| compound | case | theory | remark | Ti-F distance of the newly formed bond in the product [Å] |
|---|---|---|---|---|
| (110) face of rutile TiO2 without adsorbates | etch step *Ti + *OH + HF(g) → *Ti-F + H2O(g) (HF turning OH into H2O; once the site has reacted with 1 HF), surface area of 1.15 nm² per cell | r2SCAN+rVV10 | sensitive to the slab's thickness | 1.76 |